DFT results

Formula  Symmetry  Case  Theory  Remark  Bond length d of the most stretched Si–Si pair at a tensile strain of 27.5% [Å]  Bond length d of the most stretched Si–Si pair at a tensile strain of 30% [Å]  Bond length d of the most stretched Si–Si pair at a tensile strain of 32.5% [Å]
nickel disilicide  Fm-3m  fluorite structure, uniaxial tension along [111], all other stress components relaxed  r2SCAN  past the first instability in r2SCAN  3.391  3.430  3.455